Formula  Symmetry  Theory  States at the Fermi level [per eV per atom]
W3Mo2Cr  Cmmm  DFT-r2SCAN  0.46
monoclinic CaBi₃Se₆  P2₁/m  r2SCAN+rVV10  0.38
tetragonal CaY₅In₄  P4/mmm  DFT-r2SCAN  0.52
orthorhombic Mg₂Ni₅P₃  Cmc2₁  DFT-r2SCAN  0.51